PET-OMat-S (machine-learned potential) predicts that cubic ZrIrZnIn (space group F-43m, cubic) (+1% uniaxial strain parallel to [110]) (remark: without LO-TO splitting) has a maximum zone-center phonon frequency (no LO-TO splitting) of 189 1/cm.